DFT results

an isolated Cu adatom at an Ru-alloyed A-type step edge on Cu(111) (Ru in alternate edge sites) was studied in RPBE (remark: the added element's arrangement is assumed), where its total-energy difference, adatom at the base of the step minus adatom on the terrace equals -0.723 eV. a lone Ir adatom at a square-microfaceted A step on Rh(111) was studied in DFT (PBEsol) (remark: the adatom is metastable, as it's lower once it enters or rearranges the surface), where its total-energy difference, adatom at the base of the step minus adatom on the terrace equals -1.540 eV. Within r2SCAN+rVV10, a homoepitaxial Mo adatom at a close-packed step on Mo(110) (remark: the slab's magnetism may be an artefact) is found to have a total-energy difference, adatom at the base of the step minus adatom on the terrace of -0.592 eV. Within r2SCAN+rVV10, a lone Ru adatom at a square-microfaceted A step on Ir(111) (remark: functionals disagree on its spin) is found to have a total-energy difference, adatom at the base of the step minus adatom on the terrace of -1.497 eV.